DFT results

When trigonal Ni2Cu3 in P-3m1, No. 164 is calculated with r2SCAN, the out-of-plane (c-axis) ρλ product is 10.62 10⁻¹⁶ Ω m². When tetragonal Ga4NP2As in I-42m, No. 121 is calculated with GFN1-xTB (tight binding) (remark: without LO-TO splitting), the highest-frequency Γ mode without LO–TO splitting is 358 cm-1. When tetragonal PdAl2Se4 in P-42m, No. 111 is calculated with rev-vdW-DF2 (remark: doubtful: it includes the strain energy of another functional's geometry), the formation enthalpy is -0.56 eV/atom. When tetragonal WRu4Al3 in I4/mmm, No. 139 (-1.5% [100] uniaxial strain) is calculated with r2SCAN, the lowest ω_opt(Γ) (< 0 if imaginary) is 140.4 cm-1. We ran PBEsol+D3 on cubic BaGaH5 in F-43m, No. 216 and found that its calculated Eg^dir is 2.633 eV. We ran r2SCAN on MoRuSi in I4mm and found that its lattice constant a is 2.874 Å, its length of lattice vector c is 9.796 Å, its crystal density is 9.239 g cm⁻³ and its mean nearest-neighbour (NN) spacing is 2.513 Å. We ran MACE-MPA-0 (machine-learned potential) on TaNb4 in R-3m (on the lattice of TaMo4) (remark: without LO-TO splitting) and found that its highest-frequency Γ mode without LO–TO splitting is 250 cm-1. When Ca2AlNbO6 in I4/m is calculated with RPA@r2SCAN (remark: doubtful: it includes the strain energy of another functional's geometry), the formation enthalpy is -3.25 eV/atom. We ran LDA on rhombohedral In2Ga2AlP5 in R3m, No. 160 and found that its hole effective mass mh* harmonically averaged over directions is 0.203 m_e. We ran PBEsol on rhombohedral RbSbTe2 in R-3m, No. 166 and found that its calculated energy gap is 0.69 eV. When tetragonal BaBe2PAs in I4mm, No. 107 is calculated with HSE06, the calculated Eg^dir is 0.830 eV and the hole effective mass mh* harmonically averaged over directions is 0.220 m_e. When cubic Ba2ZrTiO6 in Fm-3m, No. 225 is calculated with r2SCAN, the V/N is 13.7 Å^3/atom. When cubic Li2PtIn in F-43m, No. 216 is calculated with BEEF-vdW, the formation enthalpy is -0.55 eV/atom. When Pb2Ge2STe3 in R3m (+3.6% biaxial strain in the (0001) plane) is calculated with r2SCAN, the energy difference ΔE with respect to the unstrained lattice is 16.44 meV per atom and the mean in-plane stress (negative in compression) is 2.406 GPa. We ran HSE06 on trigonal MgLaAu2Zn2 in P-3m1, No. 164 and found that its formation enthalpy is -0.58 eV/atom. We ran r2SCAN on hexagonal Mn3Ge in P63/mmc (-2.25% uniaxial strain along [0001], other dimensions held) and found that its lowest ω_opt(Γ) (< 0 if imaginary) is 113.3 cm-1. When rhombohedral Ga4AlBN6 in R3, No. 146 (-1% [0001] uniaxial strain) is calculated with HSE06, the calculated Eg^dir is 4.169 eV. We ran HSE06 on tetragonal Zr2PdGe in P4/mmm, No. 123 and found that its calculated energy gap is 0.00 eV. When AlCu in Cm is calculated with r2SCAN, the lattice constant a is 9.349 Å, the lattice parameter b is 2.775 Å, the length of lattice vector c is 6.291 Å, the crystal density is 5.727 g cm⁻³, the mean nearest-neighbour (NN) spacing is 2.538 Å and the lattice angle β of the conventional cell is 105.2 degrees. Experiment gives AlCu (η, C2/m) a density of 5.31 g/cm³. We ran PBEsol on monoclinic NaLi3Sr2S4 in Cm, No. 8 and found that its calculated energy gap is 3.19 eV. We ran PBEsol on zinc-blende indium antimonide in F-43m, No. 216 (-1.2% [001] uniaxial strain) and found that its orientation-averaged phonon thermal conductivity at 300 K is 13.97 W/m·K, its lattice thermal conductivity κ⊥ (normal to c) at 300 K is 14.08 W/m·K, its κL along the c axis at 300 K is 13.74 W/m·K and its average κL at 300 K (isotopically pure) is 14.06 W/m·K. Measurements on InSb (F-43m) find a thermal conductivity of 0.16 W/(cm K) (300 K, lattice part, n-type) and a thermal conductivity of 18 W/(m K) (1e+17 carriers per cm³, 273 K, n-type). Measurements on unstrained InSb (zincblende, F-43m) find a thermal conductivity of 18 W/(m K) (298 K). We ran HSE06 on cubic ZnHfF6 in Fm-3m, No. 225 and found that its calculated Eg^dir is 9.107 eV. When CdI2-type vanadium diiodide is calculated with BEEF-vdW, the maximum local spin moment is 2.704 μB. We ran HSE06 on orthorhombic WRh2 in Cmcm, No. 63 and found that its formation enthalpy is -0.32 eV/atom. We ran HSE06 on monoclinic CdZn3Se3Te in Cm, No. 8 (-3% [001] uniaxial strain) and found that its V/N is 25.7 Å^3/atom. We ran r2SCAN on tetragonal Rb2VF4 in I4/mmm, No. 139 (+1% biaxial strain parallel to (001), zero out-of-plane strain) and found that its highest phonon frequency at q = 0 for the cell used in the calculation is 484.9 cm-1, its maximum local spin moment is 2.417 μB, its energy difference ΔE with respect to the unstrained lattice is 1.415 meV per atom and its mean in-plane stress (negative in compression) is 1.279 GPa. We ran optB88-vdW on tetragonal Ni2ZrGe2 in I4/mmm, No. 139 and found that its formation enthalpy is -0.49 eV/atom. When tetragonal Cd4Cu4As3P in I4mm, No. 107 is calculated with r2SCAN, the bulk modulus K is 87 GPa. We ran PBEsol on cubic AuNiSb in F-43m, No. 216 and found that its bulk modulus K is 128 GPa. We ran EAM (force field) on tetragonal ZrTiAu in I4mm, No. 107 (remark: doubtful: it relaxed to a cell whose proportions differ from the given one's by over 8%) and found that its arithmetic mean of the Voigt and Reuss shear moduli is 25.33 GPa, its isotropic Young's modulus in the Voigt–Reuss–Hill (VRH) scheme is 70.78 GPa, its elastic stiffness constant C11 is 162.6 GPa, its elastic stiffness constant C12 is 79.46 GPa, its elastic stiffness constant C13 is 107.8 GPa and its elastic stiffness constant C33 is 121.2 GPa. We ran r2SCAN on monoclinic CuNiO2 in C2/m, No. 12 (+1% isotropic strain within the (001) plane) (remark: doubtful) and found that its lattice constant a is 5.477 Å, its lattice parameter b is 2.848 Å, its length of lattice vector c is 5.549 Å, its crystal density is 6.641 g cm⁻³, its mean nearest-neighbour (NN) spacing is 1.990 Å and its minimum distance from Cu to its nearest neighbors is 1.970 Å. When AgCuCdSnSe2S2 in P1 is calculated with r2SCAN, the average nearest-neighbor distance around S (CN = 4) is 2.455 Å.